With B3LYP-D4/C-PCM with 12 explicit outer waters, we obtain for [NbO(OH)3(H2O)2] in aqueous solution (octahedral coordination, spin singlet) a mean bond length from Nb to oxo of 1.760 Å, a mean bond length from Nb to hydroxide of 1.970 Å, a mean bond length from Nb to water of 2.338 Å, a mean number of hydrogen bonds donated to the outer waters of 7 and a mean number of hydrogen bonds accepted from the outer waters of 5.5.